Calculated properties

Within rev-vdW-DF2, AuGaSe2 (Cc) is found to have a net moment of 0.0 μB/atom.

Within r2SCAN meta-GGA, LaMnSbO₆ (P312) is found to have a net moment of 0.0 μB/atom.

Within r2SCAN+rVV10, AuGaSn (P4/nmm) is found to have a net moment of 0.0 μB/atom.

Within r2SCAN+D4, Ge₅As₂Te₈ (P3̄m1) is found to have a net moment of 0.0 μB/atom.

Within r2SCAN meta-GGA, Ta₅W₅Mo₂ (P4/mmm) is found to have a net moment of 0.0 μB/atom.

Na₂Sn₃ (Fdd2) was studied in r2SCAN meta-GGA, where its net moment equals 0.0 μB/atom.

Within r2SCAN meta-GGA, Lu2Au2In (P4/mbm) is found to have a net moment of 0.0 μB/atom.

Within r2SCAN meta-GGA, ScRu₂Al (Fm3̄m) is found to have a net moment of 0.0 μB/atom.

Within r2SCAN+rVV10, L10 PdPt (P4/mmm) (remark: the magnetic order is undecided) is found to have a net moment of 0.2 μB/atom.

Within HSE06 hybrid DFT, carbon (Fd3̄m) is found to have a net moment of 0.0 μB/atom.

Within r2SCAN meta-GGA, Ba₂PtGe₃ (Fmmm) is found to have a net moment of 0.0 μB/atom.

Within r2SCAN meta-GGA, Li₃ZnAl₂ (I4₁/amd) is found to have a net moment of 0.0 μB/atom.

barium zincate (P3₁21) was studied in r2SCAN meta-GGA, where its net moment equals 0.0 μB/atom.

Within r2SCAN+rVV10, Cs₂HfCl₄F₂ (C2/m) is found to have a net moment of 0.0 μB/atom.

double perovskite tricalcium tungstate was studied in HSEsol, where its net moment equals 0.0 μB/atom.

anhydrite (calcium sulphate) (Cmcm) was studied in r2SCAN+rVV10, where its net moment equals 0.0 μB/atom.